| compound | symmetry | system | lab value | theory | remark | result |
|---|---|---|---|---|---|---|
| CS2 | Pa-3 | +1.6% biaxial strain in the (001) plane | - | AK13 | - | calculated Eg (direct) 3.861 eV |
| Mn2CaO5 | Pmmn | +3% [001] uniaxial strain, lateral dimensions fixed | - | M06-SX | - | calculated Eg (direct) 2.467 eV; largest atomic spin magnetic moment 3.007 μB |
| Sn2ZrS6 | - | sheet | - | HSEsol | - | calculated Eg (direct) 2.213 eV |
| C2H8ZnN2O4Te2 | P21/c | under 8 GPa pressure | - | rVV10 | doubtful: the cell isn't fully relaxed | calculated Eg (direct) 2.001 eV |
| anatase titania | - | - | smallest direct gap 3.5 eV (anatase) | revTPSS | - | calculated Eg (direct) 2.533 eV |
| SnNa2SeTe | P21/m | - | - | optB88-vdW | - | calculated Eg (direct) 1.189 eV |
| WMo2S4Se2 | P-6m2 | - | - | GFN1-xTB (tight binding) | doubtful: it relaxed to a cell whose proportions differ from the given one's by over 8% | calculated Eg (direct) 0.504 eV |
| zincblende cuprous chloride | - | - | band gap 3.4 eV (direct) | DFT-r2SCAN | - | calculated Eg (direct) 0.954 eV |
| Bi6O8Se | R-3 | at the lattice parameters of Bi6O8S | - | DFT (LDA) | - | calculated Eg (direct) 1.910 eV |
| Cs3K2AuAs2 | R-3m | - | - | DD-PBE0 | - | calculated Eg (direct) 1.888 eV |
| ordered Mg0.25Cd0.25Hg0.5Se | I-42m | ε_biax = +2% in the (110) plane | - | DFT-HSE06 | - | calculated Eg (direct) 0.943 eV; strain energy Es 5.458 meV/atom; average in-plane stress (tensile positive) 1.575 GPa |
| CH2ClI | Pna21 | - | - | HSE06+D3(BJ) | - | calculated Eg (direct) 4.651 eV; hole conductivity effective mass (directional harmonic mean) 2.612 m_e |